DFT results

DFT (PBEsol) run on amorphous SiO2 surface model (OH coverage = 4.1 nm⁻²), band of the bend of OH bonded to Si (the higher in wavenumber of 2 such; one mode per cell) at the reacting site after the step O-H* + O-Ru(C5H5)* → (O)2Ru* + CpH (earlier: RuCp2 binds at O-H and loses Cp as CpH), computational cell 1.5 nm² in area (remark: such values missed their lab check in r2SCAN+rVV10; one small patch, and a learned potential made the glass; the product may have lower forms) finished: harmonic vibrational frequency = 1107 cm⁻¹